Simulation summary

formula	symmetry	case	functional	remark	surface energy γ [J/m2]
Tl2CdTiTe4	I-42m	(110) surface	r²SCAN+rVV10	-	0.3
NbB₂(0001)	P3̄m1	-	r²SCAN	-	0.6
Cu₂Te(001)	C2/m	-	LDA	-	0.1
Ag₂CdGeTeSe₃(111)	Cm	-	r²SCAN+rVV10	-	0.4
Zn23Cr7TiSnN32	Cm	(100) surface, no spin	r²SCAN	may be polar	1.3
(C₁₆H₁₇ONSe)(C₁₆H₁₇O₂N)	P1	(011) face	r²SCAN+D4	-	0.1
Zr₃Ni(111)	Pnma	ISPIN = 1	r²SCAN	-	1.9
LiHfRh₄Ga₂(111)	P4/mmm	-	r²SCAN	-	2.0